Calculated properties

1. crystalline Si3Ge (P-4m2) with 2.5×10²⁰ cm⁻³ of N impurities at 0.694% Si-site occupancy, ordered alloy, neutral dopants in periodic images, 4 Si neighbours, cell of undoped host at r2SCAN, C_s, no SOC: DFT (r2SCAN) (remark: not checked against measurements) N contribution to the conduction band minimum 0.0 %, E_c(minority spin) − E_c(majority spin) 0.004 eV